crystal & space group & theory & calculated energy band gap [eV] \\
\hline
RbAlW₂O₈ & P-3m1 & r²SCAN & 5.21 \\